Calculations on an oxygen atom occupying a nitrogen lattice site (O_N) (site 2 of 4) in ordered Hf0.375Zr0.625N [P-1, #2] (1 out of 16) with N12 yield a mean density of states in a window of roughly ±0.4 eV centred on EF of 0.320 states/eV per atom.
With HSE06, we obtain for a tin atom occupying a germanium lattice site (Sn_Ge) in A15 Cr3Ge (1 out of 8) (remark: doubtful: it includes the strain energy of another functional's geometry) a substitution energy of 1.94 eV.